Calculated properties

compound; space group; system; theory; WF [eV]
hexagonal PtAu3 (11-20) surface; P-6m2; 8.4 Å thick film; HISS; 4.90